Simulation summary

With harmonic transition-state theory on optB88-vdW//rev-vdW-DF2, we obtain for Cl elimination from Mo((CH3)3CN)2Cl2* to Mo((CH3)3CN)2Cl* + Cl* on the Si-covered (11.4 per nm²) (110) face of molybdenum (periodic surface cell of 1.75 square nanometres) (remark: the same calculation in rev-vdW-DF2 missed its lab check on clean surfaces' barriers; the surface itself rearranges; may be too fast, as any rise to the separated fragments isn't counted) a log10 of the reaction probability per incident gas molecule at 300 °C of 0.0.
Calculations on the reaction Ru(acac)2(CO)2* → Ru(acac)2(CO)* + CO* on Ru(10-15) precovered with 4.1 CH3 per nm² (1.69 nm² cell, acac: acetylacetonate) with harmonic transition-state theory on r2SCAN+rVV10//rev-vdW-DF2 (remark: the same calculation in rev-vdW-DF2 missed its lab check on clean surfaces' barriers; any barrier to entering the layer is left out; may be too fast, as any rise to the separated fragments isn't counted) yield a log₁₀ of the reaction probability per gas-surface collision at 300 °C, without blocking by the layer of 0.0.